First-principles data

SiO2/Si0.5Ge0.5(001) strained to Si, Si dangling bond (backed by two Si and one Ge, a centre of the Pb family) near the interface, 0.9 Å into the Si0.5Ge0.5 from interface 1, total charge 0, reaction: Si• + HCl → Si-Cl + H; LC-ωPBE (remark: one path at one site in one model; a route with other bond changes is lower; the released atom ends up bonded, not free; not checked against measurements); apparent activation energy relative to the separated neutral dangling bond and gas-phase HCl: 1.38 eV